First-principles data

PtNi₄ [I4/m], uniaxial [110] strain of -3% | MEAM (force field) | lowest optical phonon at the zone centre (negative if imaginary): 163.0 cm⁻¹